Computed values

[optB88-vdW] AgGaO4Zn2 (I-42m, tetragonal), cobalt dopant on a silver site (Co_{Ag}), 1-in-4 replacement (remark: doubtful: it includes the strain energy of another functional's geometry): ΔE_sub = 0.25 eV
[r2SCAN] BeHgS2 (P-4m2, tetragonal), aluminum dopant on a beryllium site (Al_{Be}), 1-in-8 replacement: ΔE_sub = 0.63 eV
[HSE06] Ca2Nb2O7 (Fd-3m, cubic), iron dopant on a niobium site (Fe_{Nb}), 1-in-8 replacement: ΔE_sub = 7.56 eV
[PBEsol] Ag8Al4Y (C2/m, monoclinic), lead dopant on a silver site (Pb_{Ag}) (12-fold site), 1-in-16 replacement: ΔE_sub = 1.19 eV